Simulation summary

ordered Sn0.5Ge1.5Pb in I-4m2, (001) plane strained biaxially by +1.5% | PET-MAD-S 1.6 (machine-learned potential) | volume: 31.6 Å³ per atom
TaNbCo3Cu3 in P-6m2, (11-20) plane strained biaxially by -1.2% | PBEsol | density of states within about 0.2 eV of the Fermi level: 0.835 states/eV per atom | energy relative to the unstrained cell: 4.000 meV/atom | mean in-plane stress, positive in tension: -4.211 GPa
MgZnAl4O8 in F-43m | PBEsol | lattice constant a: 8.102 Å | density: 4.067 g/cm³ | mean distance to the nearest neighbour: 1.923 Å | shortest distance from O to its first shell of neighbours: 1.915 Å | longest distance from O to its first shell of neighbours: 1.951 Å
hexagonal YGaO3 in P63cm | SevenNet-l3i5 (machine-learned potential) | formation energy: -2.71 eV per atom
YInAl2N4 in Pmmm | MACE-MPA-0 (machine-learned potential) | lowest optical phonon at the zone centre (negative if imaginary): -340.1 cm⁻¹
Li2NiCuO4 in Imma | PBE+U | density of states within about 0.4 eV of the Fermi level: 0.286 states/eV per atom | spin polarisation near the Fermi level: 93.67 % | largest spin moment on one atom: 0.956 μB
Hf2ZrSnS8 in R3m | HSE06 | calculated band gap: 0.00 eV
Pb2TiSnO6 in P4/mmm, on the lattice of Ba2TiSnO6 | PBE | mean distance to the nearest neighbour: 2.180 Å | mean distance from the Pb site to its 12 nearest neighbours: 2.899 Å